compound; symmetry; case; functional; remark; result
KTaB2O6; Pmn21; -; r2SCAN; -; "density 4.16 g/cc; decomposition energy ΔEd (compound minus competing phases) 13 meV atom⁻¹; cohesive energy (E_coh) 6.59 eV per atom"
ordered Sn0.5Ge0.5S; Pmc2_1, #26; -; the study of doping limits (r2SCAN+rVV10, against HSE06's band edges); -; "depth of the n-type pinning level below the bottom of the conduction band 0.44 eV; E_pin(p-type) − E_VBM -0.22 eV"
GaPr3O6; Cmc2_1, #36; -; r2SCAN; 4f moments left out; total magnetic moment per atom 0.00 Bohr magnetons per atom
LiZn2GaS4; I-42m; (110) surface; band alignment in G0W0 (on r2SCAN's bands); "from the mean of two faces 0.6 eV apart; about 0.7 eV less on a face of like energy"; "quasiparticle ionisation energy (IE) from G_0W_0 7.59 eV; EA (G0W0, most stable surface) 3.32 eV"
RhThSi3; I4mm, #107; -; r2SCAN; -; heat of formation -0.83 eV per atom
Ag3Ca4Li; Pmm2, #25; -; r2SCAN+rVV10; -; heat of formation -0.20 eV per atom
HgAg2GeTe4; I-4, #82; -; HSE06; -; calculated minimum direct band gap 0.52 eV
Ge5F12; P21/c; -; r2SCAN; -; "density 3.83 g/cc; decomposition energy ΔEd (compound minus competing phases) -1 meV atom⁻¹; cohesive energy (E_coh) 4.08 eV per atom"
gamma′-AlCu3; -; -; r2SCAN; -; total magnetic moment per atom 0.00 Bohr magnetons per atom
Ni4Ca3Ge4; Immm, #71; -; r2SCAN; -; heat of formation -0.47 eV per atom
Hg8Zn7NiO16; C2/m; -; r2SCANh; the magnetic order is undecided; "largest atomic magnetic moment 1.69 μB; magnetization 0.05 T; energy of the lowest non-ferromagnetic order relative to the ferromagnetic state 0.0 meV per magnetic atom"
In2TeS2; I4_1md, #109; -; r2SCAN+rVV10; -; B0 20 GPa
Pd5KAs3; Cmcm, #63; -; RPBE; +0.62 eV on another face; O adsorption energy (RPBE) 0.89 eV
Al3MgY5; P6_3/mcm, #193; -; r2SCAN; -; total magnetic moment per atom 0.00 Bohr magnetons per atom
CsGeTaS5; P-1, #2; -; r2SCAN; -; calculated minimum direct band gap 1.38 eV
BaPt3Cu2; P6/mmm; -; r2SCAN; -; V/N 18.0 A^3/atom
WScO4; P-1, #2; -; r2SCAN; -; total magnetic moment per atom 0.00 Bohr magnetons per atom
Cu3Pd4Sb; P4/mmm, #123; -; r2SCAN+rVV10; -; "density 10.80 g/cc; decomposition energy ΔEd (compound minus competing phases) 29 meV atom⁻¹; cohesive energy (E_coh) 4.36 eV per atom; total DOS at the Fermi energy 0.34 per eV per atom"
Ni4CoLa; Cmmm, #65; -; r2SCAN; -; average formation energy E_f for a vacancy set 1.32 eV
Bi2GeO5; Cmc2_1, #36; -; DD-r2SCANH with spin-orbit coupling; -; DD-r2SCANH minimum direct gap minus fundamental gap 0.17 eV
Ca24BiCo5O36; P-3; -; r2SCAN+U; -; B0 118 GPa
ZrNbN; P4/nmm; -; r2SCAN; -; "density 7.59 g/cc; decomposition energy ΔEd (compound minus competing phases) 41 meV atom⁻¹; total DOS at the Fermi energy 0.46 per eV per atom"
(2 0 1) CoTmGe surface; Pnma, #62; spin polarisation off; PBEsol; -; surface energy 1.60 J m⁻²
CdHg2Te2S; Cmc2_1, #36; -; r2SCAN+rVV10; -; "equilibrium morphology flatness 1.18; largest {hkl} Wulff area fraction 40 %; mean surface energy of the equilibrium morphology 0.308 J m⁻²; ΔEf (5 nm particle) -0.232 eV per atom"
BiSc2O2; I4/mmm; (102) surface; r2SCAN; -; work function Φ 3.62 eV
(0 0 1) ordered Mg0.75Cd0.25Te surface; P-4m2, #115; -; the study of adsorption in HSE06 (starting from r2SCAN+rVV10's structures); -; "oxygen adsorption energy calculated with the HSE06 hybrid functional 1.70 eV; sulfur adsorption energy calculated with the HSE06 hybrid functional 0.62 eV; HSE06 adsorption energy difference ΔE_O* − ΔE_S* 1.09 eV"
CuSr2F6; Cmce, #64; -; r2SCAN+U (on a learned potential's structures, which DFT didn't relax again where its forces were small, with any size correction from that potential's own relaxations); here with no correction for the supercell's size; migration barrier Em for 3D F diffusion by the vacancy mechanism 0.75 eV
K2CdSnO4; P2/c; -; r2SCAN+rVV10; -; total magnetic moment per atom 0.00 Bohr magnetons per atom
(1 0 0) Ti3Ge2 surface; P4/mbm, #127; -; PBEsol; -; work function Φ 3.92 eV
Th31Y; Pm-3m, #221; -; r2SCAN; -; V/N 32.2 A^3/atom
(1 0 0) Ir5TiSc2B2 surface; P4/mbm, #127; -; r2SCAN; -; surface energy 2.63 J m⁻²
BiLaO3; R3c, #161; Pb(La); r2SCAN, against HSE06's band edges; -; "donor ionisation energy (EC − ED) 2.92 eV; acceptor level above the VBM 1.47 eV; deepest defect level measured from the nearest band edge 1.47 eV"